Computed values

the reaction C2H2* → 2 CH* on Ni(111); RPBE//rev-vdW-DF2 (remark: not checked against measurements); reaction energy (each species adsorbed separately): 0.31 eV